Simulation summary

Compound & Space group & Case & Theory & Remark & Result \\
\hline
amorphous SiO2 with 4.1 OH per nm² & - & reaction O-H* + InCp → O-In* + CpH (InCp = (cyclopentadienyl)indium), 1.45 nm² cell, gas at 10 Pa & transition-state theory on rev-vdW-DF2//r²SCAN+rVV10 & this method missed its lab check on sticking probabilities; one patch of a glass that a learned potential made; the slab has a lower form & log10 of the reverse rate constant in s⁻¹ (250 °C) 7.9; log10 of the reaction probability per collision (250 °C) -3.1 \\
polar orthorhombic ZrO$_{2}$ (space group 29) with a cation-site Ti fraction of 12.5% & - & (111) film at +2% biaxial strain, one quasi-random Zr28Ti4O64 cell, single domain, axis 1 the long one and 3 along the polarization as counted from fluorite & r²SCAN+rVV10 & the polar phase is strongly distorted & clamped-ion piezoelectric constant e33 0.55 C/m²; internal-strain part of the piezoelectric constant e33 -3.50 C/m²; clamped-ion elastic constant C33 425 GPa \\
a-In–Ga–Zn–O with cation ratio In:Ga:Zn = 5:1:3 & - & O atom (bonded to 2 In and 3 Zn at 1.96 to 2.37 Å), defect-free, quenched sample 2 & DFT (r2SCAN) & such values missed their lab check; a learned potential made the glass & quadrupole coupling C_Q of ¹⁷O 1.33 MHz; field-gradient asymmetry η 0.82 \\
isolated neutral H–I diatomic system & - & lowest electronic state found, classical scattering by the repulsive part of the potential, by centre-of-mass energy & scalar-relativistic r²SCAN & not checked against measurements & momentum-transfer cross section (at 100 eV) 1.23 Å²; momentum-transfer cross section (at 300 eV) 0.569 Å²; momentum-transfer cross section (at 1000 eV) 0.211 Å²; momentum-transfer cross section (at 3000 eV) 0.0681 Å² \\
gas-phase protolysis RuCp2 + N2H4 → Ru(NH2NH)Cp + CpH & - & - & ωB97X-D3(BJ) & - & Ru-C distance (reacting bond in the first reactant) 2.17 Å; Ru-C Mayer bond order (reacting bond in the first reactant) 2.44; Hirshfeld charge on the Ru in the first reactant 0.30 e; H-N distance (reacting bond in the second reactant) 1.02 Å; H-N Mayer bond order (reacting bond in the second reactant) 0.99 \\
dissociation of adsorbed SiH$_{3}$SiH$_{2}$ into adsorbed SiH$_{3}$ and SiH$_{2}$ on the Si-terminated Mo$_{3}$Si(110) surface & - & - & harmonic transition-state theory on RPBE//rev-vdW-DF2 & - & log10 of the backward rate constant in s⁻¹ (300 °C, per site at unit coverages) 7.2 \\
m-phase Hf$_{0.5}$Zr$_{0.5}$O$_{2}$ (P21/c) with a titanium content of 12.5% of all cations & - & clamped to the polar phase's (001) plane at 0% biaxial strain, in its own lowest orientation, one quasi-random Hf14Zr14Ti4O64 cell & DFT (r2SCAN) & not checked against measurements & shortest edge of the pseudocubic cell 5.009 Å; middle edge of the pseudocubic cell 5.248 Å; longest edge of the pseudocubic cell 5.266 Å \\
the gas-phase ion-pair formation e⁻ + SnMe2Br2 → SnMe2Br⁺ + Br⁻ + e⁻ & - & - & B2GP-PLYP-D3(BJ)//ωB97X-D3(BJ) & not checked against measurements & thermochemical threshold energy at 0 K 7.12 eV \\
bare monoclinic HfO2(-111) & - & N atom (bonded to N) of intact adsorbed N2O, coverage 0.76 per nm² & r²SCAN ΔSCF on r²SCAN+rVV10 geometries & its lab check passed, but had no case like this; less sure, as electrons probably drifted into a level that the hole pulls down & core-level N 1s binding energy (from the vacuum level of the adsorbate-free surface, calibrated to one measured line) 407.43 eV \\
amorphous TiO$_{2}$ film surface with an areal OH density of 4.1/nm² & - & bis(cyclopentadienyl)dimethylhafnium adsorbed, 1.46 nm² cell & transition-state theory on rev-vdW-DF2//r²SCAN+rVV10 & not checked against measurements; one patch of a glass that a learned potential made & Arrhenius activation energy of molecular desorption (250 °C) 0.79 eV; log10 of the rate constant of molecular desorption in s⁻¹ (150 °C) 8.7; log10 of the rate constant of molecular desorption in s⁻¹ (250 °C) 10.5; log10 of the rate constant of molecular desorption in s⁻¹ (350 °C) 11.7; log10 of the rate constant of molecular desorption in s⁻¹ (450 °C) 12.6 \\
heterobilayer of Bi$_{2}$Se$_{3}$ stacked on polar α-In$_{2}$Se$_{3}$ & - & 1×1 on 1×1 cells, the polar layer strained to fit, the polar layer's dipole away from Bi2Se3, which lies on its sixfold side & optB86b-vdW & not checked against measurements & valence band maximum relative to the vacuum above -6.011 eV; conduction band minimum relative to the vacuum above -5.577 eV \\
adsorbate-free Al(111) & - & reacted CF2 (split into CF (on Al) and F (on Al)), coverage 0.91 per nm² & r²SCAN on r²SCAN+rVV10 geometries & other products may be lower & work function with the adsorbate 4.79 eV \\
clean (10$\bar{1}$0) surface of GaN strained in-plane by −3.0% & - & neutral Al atom on Ga's site, 1.24 nm² cell & HSE06-D3(BJ)//r²SCAN+rVV10 & r2SCAN+rVV10 missed its lab check & segregation energy from the sixth atomic layer to the top atomic layer (negative if favourable) 0.39 eV; segregation energy from the sixth atomic layer to the second atomic layer (negative if favourable) -0.07 eV; segregation energy from the sixth atomic layer to the third atomic layer (negative if favourable) 0.02 eV; segregation energy from the sixth atomic layer to the fourth atomic layer (negative if favourable) 0.00 eV \\
single Mo adatom on 1 ML pseudomorphic Nb/W(110) & - & - & DFT-PBEsol & not checked against measurements; the added element's arrangement is assumed & hopping diffusion barrier in the easiest direction 0.373 eV \\
Si–O bond cleavage in Si(OSiH$_{3}$)(OH)$_{2}$-OSiH$_{3}$ (a cluster model of SiO$_{2}$) by H$_{2}$SO$_{4}$ in aqueous solution & - & 3 further explicit waters, etchant at 1 mol/L, its parts already together, associative path & ωB97M-V/SMD//B3LYP-D4 & this method missed its lab check; the change with temperature is unreliable & Gibbs energy barrier at 80 °C (largest rise from the reactants or any minimum reached first) 82.9 kJ/mol; log10 of the Eyring rate per bond in s⁻¹ (80 °C, 1 mol/L of preassociated etchant) 0.6; Gibbs energy barrier at 160 °C (largest rise from the reactants or any minimum reached first) 101.3 kJ/mol; log10 of the Eyring rate per bond in s⁻¹ (160 °C, 1 mol/L of preassociated etchant) 0.7 \\
TiN(111), with a full layer of O in the places of the next N, and H on one O in three & - & Cl atom (in ClMoO2; bonded to Mo) of the adsorbed product of the step O-H* + MoO2Cl2 → O-MoO2Cl* + HCl, coverage 1.08 per nm² & r²SCAN ΔSCF on r²SCAN+rVV10 geometries & its lab check passed, but had no case like this; an idealized termination; the product may have lower forms & core-level Cl 2p3/2 binding energy (from the Fermi level, calibrated to one measured line) 199.02 eV \\
Hf site occupied by Si in a stack of amorphous HfO$_{2}$ between two TaN(001) contacts with an extra 4.8 O per nm² & - & 3.0 Å from the electrode's outer plane at interface 1, at a site bonded to 1 N + 6 O, 8.0×10¹³ per cm² & hybrid DFT (HSE06) & one site in one model; includes a wider rearrangement of the stack; a hybrid's energy for a metal is a doubtful reference; not checked against measurements & formation energy at the electrode's Fermi level (against Si and hcp Hf) 3.22 eV \\
ZnInGaO$_{4}$ (IGZO) & R3m, rhombohedral & O vacancy, ordered model, (1 Ga + 3 Zn)-coordinated O site, charge +2 & DFT-PBEsol & its small supercell probably lowers the symmetry; a lower structure may have been missed; this charge state may not be the stable one & distance from the vacant site to Ga (the nearest Ga) 2.26 Å; distance from the vacant site to Zn (the 2 nearest Zn) 2.34 Å; distance from the vacant site to Zn (the 3rd nearest Zn) 2.39 Å; distance from the vacant site to O (the 3 nearest O) 2.49 Å \\
cyclic CCH$_{2}$CH$_{2}$CHCHCH$_{2}$CH$_{2}$CH adsorbed on the Ir(111) surface & - & - & rev-vdW-DF2 & - & net Bader charge on the adsorbate -0.25 e; work function change on adsorption (one adsorbate per 1.03 nm²) -1.17 eV; highest harmonic wavenumber of the adsorbate 2981 cm-1 \\
gas-phase reaction Si(CH3)2(N(CH3)2)2 + SiH3NHSiH3 → Si(CH3)2(N(CH3)2)(N(SiH3)2) + HN(CH3)2 & - & second reactant: a molecular model of an imide bridge; surface modeled: silicon nitride & transition-state theory with Eckart tunneling on r²SCAN-D4//ωB97X-D3(BJ) & not checked against measurements & log10 of the rate constant in cm³ molecule⁻¹ s⁻¹ (100 °C, high-pressure limit) -32.4; log10 of the rate constant in cm³ molecule⁻¹ s⁻¹ (200 °C, high-pressure limit) -29.1; log10 of the rate constant in cm³ molecule⁻¹ s⁻¹ (300 °C, high-pressure limit) -27.0; log10 of the rate constant in cm³ molecule⁻¹ s⁻¹ (400 °C, high-pressure limit) -25.4 \\
freestanding (010)-oriented Hf$_{0.5}$Zr$_{0.5}$O$_{2}$ thin film 6 cation layers thick, cut from the ferroelectric orthorhombic Pca2_1 phase & - & polar axis c, Hf and Zr in alternate planes, at -3% biaxial strain, bare & r²SCAN on r²SCAN+rVV10 geometries & not checked against measurements & surface energy (mean of both faces, relative to the equally strained crystal) 1.94 J/m2; energy relative to the bulk monoclinic (P21/c) phase without strain 653.4 meV per cation; energy of the equally strained crystal that it was cut from relative to the bulk monoclinic (P21/c) phase without strain 149.3 meV per cation; magnitude of the difference between its faces' vacuum levels 0.00 eV \\
bare β-Si3N4(0001) & - & surface Si atom (bonded to 4 N; 0.6 Å below the adsorbate-free surface's top heavy atom) beside reacted WF6 (split into F4W (on N and Si) and 2 × F (on Si)), coverage 0.67 per nm² & PBEsol ΔSCF on r²SCAN+rVV10 geometries & its lab check passed, but had no case like this; the surface is metastable, as it has a lower form; other products may be lower & core-level Si 2p3/2 binding energy (from the vacuum level of the adsorbate-free surface, calibrated to one measured line) 107.42 eV; core-level Si 2p3/2 binding-energy shift (relative to the substrate's own line) 0.69 eV \\
pristine RuAl(110) & - & O atom (in Cl3MoO; bonded to Mo, and to Al of the surface) of reacted MoOCl4 (split into Cl3MoO (on Al and Ru) and Cl (on Al and Ru)), coverage 1.00 per nm² & PBEsol ΔSCF on r²SCAN+rVV10 geometries & its lab check passed, but had no case like this; other products may be lower & core-level O 1s binding energy (from the Fermi level, calibrated to one measured line) 530.18 eV \\
gas-phase reaction AsBr3 + NH3 → AsBr2(NH2) + HBr & - & - & CCSD(T)//PBE0-D3(BJ) & not checked against measurements & reaction enthalpy at 298 K 43.3 kJ/mol \\
an isolated pair of neutral Na and S atoms & - & lowest electronic state found, classical scattering by the repulsive part of the potential, by centre-of-mass energy & scalar-relativistic r²SCAN & not checked against measurements & momentum-transfer cross section (at 100 eV) 2.45 Å²; momentum-transfer cross section (at 300 eV) 1.36 Å²; momentum-transfer cross section (at 1000 eV) 0.621 Å²; momentum-transfer cross section (at 3000 eV) 0.245 Å² \\
gas-phase ion-pair formation e⁻ + Ni(CO)(CNMe) → Ni(CNMe)⁻ + CO⁺ + e⁻ & - & CNMe: methyl isocyanide & ωB97M-V//ωB97X-D3(BJ) & not checked against measurements; the double hybrid and the other functionals disagree; spin-contaminated & thermochemical threshold energy at 0 K 16.12 eV \\
rutile TiO$_{2}$ with 2 Sc_Ti and 1 V_O per 12-f.u. cell & - & lowest arrangement found, stress-free, space group Pm, the ideal rutile cell's axes a ≤ b & r²SCAN+rVV10 & not checked against measurements; the rutile cell can't hold a distortion that may lower it; the cell is polar, so this may be a frozen ferroelectric's response; undoped rutile TiO2 comes out much too soft; includes local shifts around the defects & ionic polarization from formal charges 7.0 μC/cm² \\
amorphous SiN:H network in which H makes up 20% of the atoms (Si$_{44}$N$_{62}$H$_{26}$ cell) & - & reaction Si-H + H2S → Si-SH + H2 of one molecule with one Si-H bond, at one 1.48 Å bond picked as typical, with the attacked Si bonded to 2 H and 2 N, and the leaving H to 1 Si & transition-state theory on r²SCAN+rVV10 & not checked against measurements; the glass is a bond-switching model; other bonds change too; no tunnelling or back reaction & log10 of the rate per bond in s⁻¹ (in equilibrium with the gas at 1 bar, 400 °C) -11.4; log10 of the rate per bond in s⁻¹ (in equilibrium with the gas at 1 bar, 900 °C) -4.5 \\
bixbyite diindium trioxide & Ia$\bar{3}$, cubic & copper atom occupying an indium lattice site, S6-symmetric In site, neutral, 2 unpaired electrons, 1e20 defects/cm³ & PBEsol (partly with r²SCAN force constants) + T-matrix and Boltzmann transport & the same calculation in r2SCAN missed its lab check; leaves out scattering by the defect's spin or reorientation & lattice thermal conductivity at 300 K (free paths limited by boundaries to 20 nm) 3.47 W/(m K); lattice thermal conductivity at 300 K (free paths limited by boundaries to 100 nm) 5.81 W/(m K); lattice thermal conductivity at 300 K (free paths limited by boundaries to 1000 nm) 9.78 W/(m K) \\
L12 TiPt$_{3}$ & Pm$\bar{3}$m, cubic & r2SCAN structure & LAK & - & product ρλ of resistivity and mean free path (constant mean free path) 37.5 ×10⁻¹⁶ Ω m² \\
the gas-phase dissociation TiCl3(OH) → TiCl2(OH) + Cl & - & - & B2GP-PLYP-D3(BJ)//ωB97X-D3(BJ) & not checked against measurements & bond dissociation energy at 0 K 4.02 eV \\
wz-AlN:Mg,Ti with 8.33% Mg and 8.33% Ti as percentages of all cation sites & - & (0001) film at +2% biaxial strain, one quasi-random Al40Mg4Ti4N48 cell & r²SCAN+rVV10 & not checked against measurements & longitudinal sound speed along c at open circuit 9.73 km/s \\